## WCl$_6$ adsorbed on α-cristobalite SiO$_2$(101) with 2.4 –OSi(CH3)3 and 2.4 –OH per nm², non-dissociative adsorption, θ = 0.61 nm⁻²
r²SCAN+rVV10 results
remark: one of several forms of this termination
deformation energy of the surface: 0.02 eV
ΔE$_{def}$ of the adsorbate: 0.00 eV
interaction energy between the distorted adsorbate and distorted surface: -0.52 eV
non-local van der Waals contribution to the adsorption energy: -0.38 eV

## NiCp2 adsorbed on bare Ru(0001), non-dissociative adsorption, θ = 0.99 nm⁻²
r²SCAN+rVV10 results
remark: partly dissociated, with a bond stretched by over 18%
deformation energy of the surface: 0.39 eV
ΔE$_{def}$ of the adsorbate: 4.99 eV
interaction energy between the distorted adsorbate and distorted surface: -9.21 eV
non-local van der Waals contribution to the adsorption energy: -1.24 eV

## WOCl$_4$ on Ir(111) precovered with 0.25 ML O in fcc sites, (2×2) cell, non-dissociative adsorption, θ = 0.98 nm⁻²
r²SCAN+rVV10 results
remark: partly dissociated, with a bond stretched by over 18%; at best metastable, as a reacted form is lower in r2SCAN+rVV10; a bond of the surface opens
deformation energy of the surface: 2.04 eV
ΔE$_{def}$ of the adsorbate: 3.26 eV
interaction energy between the distorted adsorbate and distorted surface: -8.00 eV
non-local van der Waals contribution to the adsorption energy: -0.68 eV
ΔZPVE upon adsorption: 0.02 eV
maximum adsorbate vibrational wavenumber (harmonic approximation): 1025 cm⁻¹

## NiCp2 adsorbed on fluorinated monoclinic HfO2(-111), with 18.3 F per nm², non-dissociative adsorption, θ = 0.76 nm⁻²
r²SCAN+rVV10 results
remark: the surface is metastable, as it has a lower form; a bond of the surface opens
deformation energy of the surface: 0.19 eV
ΔE$_{def}$ of the adsorbate: 0.03 eV
interaction energy between the distorted adsorbate and distorted surface: -0.93 eV
non-local van der Waals contribution to the adsorption energy: -0.43 eV

## SiMe3(OEt) adsorbed on Si(100)-(2×1), with one H on each dimer atom, non-dissociative adsorption, θ = 0.85 nm⁻²
r²SCAN+rVV10 results
deformation energy of the surface: 0.00 eV
ΔE$_{def}$ of the adsorbate: 0.01 eV
interaction energy between the distorted adsorbate and distorted surface: -0.39 eV
non-local van der Waals contribution to the adsorption energy: -0.33 eV

## Ta(NtBu)(NMe2)3 adsorbed on hydroxylated α-Al2O3(0001), with 15.3 bridging OH per nm², non-dissociative adsorption, θ = 0.73 nm⁻²
r²SCAN+rVV10 results
deformation energy of the surface: 0.30 eV
ΔE$_{def}$ of the adsorbate: 0.96 eV
interaction energy between the distorted adsorbate and distorted surface: -2.38 eV
non-local van der Waals contribution to the adsorption energy: -0.98 eV

## adsorbed SiH$_4$ on β-Si$_3$N$_4$(0001) with surface densities of 6.0 nm⁻² OH and 6.0 nm⁻² NH, non-dissociative adsorption, θ = 0.67 nm⁻²
r²SCAN+rVV10 results
remark: the surface is metastable, as it has a lower form
deformation energy of the surface: 0.01 eV
ΔE$_{def}$ of the adsorbate: 0.00 eV
interaction energy between the distorted adsorbate and distorted surface: -0.29 eV
non-local van der Waals contribution to the adsorption energy: -0.17 eV
ΔZPVE upon adsorption: 0.05 eV
maximum adsorbate vibrational wavenumber (harmonic approximation): 2248 cm⁻¹

## Co(acac)3 adsorbed on the clean Cu(111) surface, non-dissociative adsorption, θ = 0.67 nm⁻²
r²SCAN+rVV10 results
remark: partly dissociated, with a bond stretched by over 18%
deformation energy of the surface: 0.17 eV
ΔE$_{def}$ of the adsorbate: 2.58 eV
interaction energy between the distorted adsorbate and distorted surface: -4.47 eV
non-local van der Waals contribution to the adsorption energy: -1.47 eV